bare Au(111), ordered monolayer of the alcohol C18H38O (R-OH → RO* + ½ H2, R = octadecyl), 3.92 molecules per nm², 2 per cell by BEEF-vdW on rev-vdW-DF2 geometries (remark: not checked against measurements; without the herringbone reconstruction) → energy change per molecule on reaction of the gas with the uncoated surface (negative if energy is released) 0.07 eV, φ (uncoated substrate) 5.39 eV